First-principles data

EtOH adsorbed on TiN(111), with a full layer of O in the places of the next N, molecular adsorbate, areal density 1.08 nm⁻²
functional: RPA@PBEsol//r2SCAN+rVV10
remark: not checked against measurements; an idealized termination
adsorption energy (negative if bound): -0.39 eV

MeNH2 adsorbed on bare Cu(111), coverage 1.14 per nm², intact
functional: RPBE
remark: the same calculation in r2SCAN+rVV10 missed its lab check
adsorption energy (negative if bound): -0.28 eV

SiCl3F adsorbed on Si-terminated CoSi2(111)
functional: optB88-vdW//rev-vdW-DF2
remark: the same calculation in rev-vdW-DF2 missed its lab check
adsorption energy (negative if bound): -0.50 eV
formation energy (against HF(g), SiH4(g), HCl(g) and H2(g)): -4.26 eV

pyridine adsorbed on amorphous HfO2 with 6.7 F per nm², molecular adsorbate, areal density 0.84 nm⁻²
functional: RPBE-D3//r2SCAN+rVV10
remark: not checked against measurements; one small patch, and a learned potential made the glass; the surface is metastable, as it has a lower form
adsorption energy (negative if bound): -1.50 eV

Si(nPr)(OMe)3 adsorbed on hydroxylated anatase TiO2(001), with 4.7 terminal OH per nm², coverage 0.78 per nm², intact
functional: RPBE-D3//r2SCAN+rVV10
remark: not checked against measurements; the real surface's reconstruction is left out
adsorption energy (negative if bound): -1.11 eV

SiMe3(NHSiMe3) adsorbed on Si(100)-(2×1), with one H on each dimer atom, coverage 0.85 per nm², intact
functional: RPBE-D3//r2SCAN+rVV10
remark: not checked against measurements
adsorption energy (negative if bound): -0.49 eV

O2 adsorbed on Ir(111) precovered with 1.2 (MeCp) per nm², 1.61 nm² cell
functional: rev-vdW-DF2
remark: this method missed its lab check on clean surfaces
adsorption energy (negative if bound): -1.73 eV

MoH2Cp2 adsorbed on Si-terminated Mo3Si(110)
functional: optB88-vdW//rev-vdW-DF2
remark: the same calculation in rev-vdW-DF2 missed its lab check
adsorption energy (negative if bound): -1.45 eV
formation energy (against Mo(s), CH4(g) and H2(g)): 10.33 eV

SiCl4/Si0.5Ge0.5(100) with OH bonded to the dimer Si and H bonded to the dimer Ge, alternating from side to side along the row, molecular adsorbate, areal density 0.82 nm⁻²
functional: RPA@PBEsol//r2SCAN+rVV10
remark: not checked against measurements; one random arrangement of the alloy
adsorption energy (negative if bound): -0.28 eV

O3 adsorbate on the (0001) surface of α-quartz SiO2 with a geminal silanol coverage of 9.7 per nm², molecular adsorbate, areal density 0.70 nm⁻²
functional: HSE06-D3//r2SCAN+rVV10
remark: the same calculation in r2SCAN+rVV10 missed its lab check
adsorption energy (negative if bound): -0.13 eV

HI adsorbed on the bare (110) facet of Mo, molecular adsorbate, areal density 0.89 nm⁻²
functional: r2SCAN+rVV10
remark: this method missed its lab check; at best metastable, as a reacted form is lower in r2SCAN+rVV10
adsorption energy (negative if bound): -1.01 eV

NbCl4 adspecies on the Si termination of NbSi2(10-12)
functional: RPBE//rev-vdW-DF2
remark: the same calculation in rev-vdW-DF2 missed its lab check
adsorption energy (negative if bound): -1.24 eV
formation energy (against Nb(s), HCl(g) and H2(g)): -3.79 eV